With CHGNet 0.3.0 (machine-learned potential), we obtain for hexagonal-diamond Ge [P63/mmc] a shear modulus (Hill average) of 2.87 GPa, a Young's modulus (Hill average) of 8.47 GPa, an elastic constant C11 of 54.12 GPa, an elastic constant C12 of 51.69 GPa, an elastic constant C13 of 49.40 GPa and an elastic constant C33 of 57.13 GPa. As measured, Ge (Fd-3m) has a shear modulus of 54.8 GPa and a Young's modulus of 133 GPa (single crystal, 298 K, whisker, along its axis). With PBE+D3(BJ), we obtain for Al3GaO6 [Cm, #8] a hole mass (harmonic mean over directions) of 3.692 m_e. With DFT (PBEsol), we obtain for Hf4N3 [I4/mmm, #139] (uniaxial strain ∥ [001]: -1.5%) a mean transverse strain of 0.350 %. With DFT-LDA, we obtain for W3MoO12 [P4mm, #99] (at 4 GPa) a calculated band gap of 0.2 eV.